Calculated properties

formula & system & method & remark & result \\
\hline
atomic O on acac-precovered Mo(321) (1.8 acac/nm²) & 1.67 nm² cell, acac: acetylacetonate & rev-vdW-DF2 & the layer has a lower arrangement that the search missed & q_Bader(ads) -1.02 e; ΔΦ (after minus before adsorption) 0.11 eV; highest-frequency harmonic mode of the adsorbate 611 cm^-1 \\
H2 adsorbed on Ru(0001) precovered with 3.1 Me-amd per nm² & 1.59 nm² cell, Me-amd: N,N'-dimethylacetamidinate & rev-vdW-DF2 & an adsorbed state may be short-lived & q_Bader(ads) -0.08 e; ΔΦ (after minus before adsorption) -0.12 eV; highest-frequency harmonic mode of the adsorbate 2204 cm^-1 \\
monatomic N adsorbed on the (100) face of germanium (2×1 reconstruction, one SH and one H per surface dimer, every SH along the same edge of the dimer row) & adsorbate loading of 0.78 per nm² & r2SCAN+rVV10 & at best metastable, as a reacted form is lower in r2SCAN+rVV10; a bond of the surface opens & total Bader charge summed over the adsorbate atoms, net of nuclear charge -1.23 e; vacuum level shift upon adsorption 0.19 eV; absolute Hirshfeld spin moment of the adsorbate 0.52 μ_B \\
BCl3 on clean GaSb(110) & molecular adsorbate, areal density 0.63 nm⁻² & r2SCAN+rVV10 & - & total Bader charge summed over the adsorbate atoms, net of nuclear charge -0.60 e; vacuum level shift upon adsorption 0.38 eV \\
octafluorocyclobutane adsorbed on bare InP(110) & molecular adsorbate, areal density 0.68 nm⁻² & r2SCAN+rVV10 & - & total Bader charge summed over the adsorbate atoms, net of nuclear charge -0.08 e; vacuum level shift upon adsorption -0.16 eV \\
O2 on O/Ir(211) at an O precoverage of 9.1 atoms/nm² & surface cell area 1.09 nm² & rev-vdW-DF2 & the layer rearranges into a higher form than its reference, and a lower one may exist; the layer has a lower arrangement that the search missed; the search may have missed a lower arrangement of the layer & q_Bader(ads) -0.61 e; ΔΦ (after minus before adsorption) 0.07 eV; highest-frequency harmonic mode of the adsorbate 747 cm^-1 \\
AlMe2(OiPr) adsorbed on Si(111), with one Cl on each top Si atom & molecular adsorbate, areal density 0.87 nm⁻² & r2SCAN+rVV10 & at best metastable, as a reacted form is lower in r2SCAN+rVV10 & total Bader charge summed over the adsorbate atoms, net of nuclear charge 0.02 e; vacuum level shift upon adsorption 0.05 eV \\
NH3 on O/Rh(111) at an O precoverage of 11.9 atoms/nm² & surface cell area 1.01 nm² & rev-vdW-DF2 & - & q_Bader(ads) 0.27 e; ΔΦ (after minus before adsorption) -0.97 eV; highest-frequency harmonic mode of the adsorbate 3405 cm^-1 \\
BCl3 adsorbate on GaN(0001) with H atop three out of four surface Ga atoms & molecular adsorbate, areal density 0.95 nm⁻² & r2SCAN+rVV10 & the slab has an unscreened polarization field; a bond of the surface opens & total Bader charge summed over the adsorbate atoms, net of nuclear charge 0.03 e; vacuum level shift upon adsorption -0.09 eV \\
SiCl4 adsorbed at 4.0 N(CH3)2 nm⁻² precoverage on the Si-terminated tetragonal WSi2(112) surface & surface cell area 1.24 nm² & rev-vdW-DF2 & - & q_Bader(ads) -0.02 e; ΔΦ (after minus before adsorption) 0.04 eV; highest-frequency harmonic mode of the adsorbate 589 cm^-1 \\